Computed values

Calculations on the reaction Ru(acac)2(CO)2* → Ru(CH3C(O)CHC(CH2)O)(acac)(CO)2* + H* on Ru(0001) precovered with 1.3 acac per nm² (1.59 nm² cell, acac: acetylacetonate) with optB88-vdW//rev-vdW-DF2 (remark: the same calculation in rev-vdW-DF2 missed its lab check on clean surfaces' barriers; the barrier may be too high, as the path starts above the reactants' lowest state) yield an activation barrier relative to the adsorbed reactant of 0.57 eV and a transition-state destabilisation relative to the clean surface, both energies referenced to the gas (positive = less stable) of 0.31 eV.